First-principles data

| crystal | space group | case | functional | remark | result |
|---|---|---|---|---|---|
| AgLi2PS4 | I-42m, no. 121 | - | r2SCAN | - | computed lowest direct bandgap 2.995 eV |
| BiSb3P4Te4 | P1 | - | vdW-DF-cx | - | computed lowest direct bandgap 0.475 eV |
| Sn2ClF5 | I4mm, no. 107 | - | HSE06 | - | computed lowest direct bandgap 4.740 eV; hole effective mass mh* harmonically averaged over directions 0.895 m0 |
| La5AgS8 | F-43m, no. 216 | - | HSE06 | - | computed lowest direct bandgap 3.093 eV |
| BeZn3Se2Te2 | Pmm2 | at 1.5 GPa | HSE06 | - | computed lowest direct bandgap 2.437 eV |
| Pb3SeTe2 | C2/c, no. 15 | - | MS2 | - | computed lowest direct bandgap 0.669 eV |
| Ca3Cd2Cu2As4 | P-3m1 | -1.5% biaxial strain in the (11-20) plane | LDA | doubtful: the gap is so narrow that the bands may be crossed or inverted | computed lowest direct bandgap 0.090 eV |
| ordered InP0.5Sb0.5 | Pmc21, no. 26 | - | HSE06 | - | computed lowest direct bandgap 0.476 eV |
| hexagonal LiIO3 | - | (0001) plane strained biaxially by +0.8% | r2SCAN | - | computed lowest direct bandgap 4.420 eV |
| ordered GaP0.8Sb0.2 | R3m, no. 160 | at 3 GPa | HSE06 | - | computed lowest direct bandgap 0.694 eV |
| BeZn2S3 | Imm2, no. 44 | - | TM | doubtful: the cell isn't fully relaxed | computed lowest direct bandgap 3.101 eV |
| Rb2NaInF6 | I4/m | - | PBEsol | - | computed lowest direct bandgap 5.471 eV |